Crystal	Case	Method	Remark	Result
monoclinic HfO$_2$	Sn on the Hf site, net spin 1 μB at charge +1 and 0 μB at charge 0	HSE06	the host also self-traps holes; from an extrapolated curve; such barriers missed their lab check, and real ones can be far lower	classical barrier to hole trapping by the defect in charge state 0, from configuration-coordinate curves 0.16 eV; Marcus-theory energy barrier to hole capture, initial charge 0 0.18 eV
beta-Si$_3$N$_4$	H interstitial, net spin 1 μB at charge 0 and 0 μB at charge -1, in a metastable form at charge 0	HISS	one charge is never the lowest (negative U); from an extrapolated curve; such barriers missed their lab check, and real ones can be far lower	classical barrier to hole trapping by the defect in charge state -1, from configuration-coordinate curves 0.12 eV
GaN	As on the N site complexed with the H interstitial, net spin 1 μB at charge 0 and 0 μB at charge -1, in a metastable form at charge 0	HSE06	one charge is never the lowest (negative U); such barriers missed their lab check, and real ones can be far lower	E$_b$,n (classical, CC diagram, q = 0 before capture) 0.08 eV; Marcus electron-capture barrier, q = 0 0.23 eV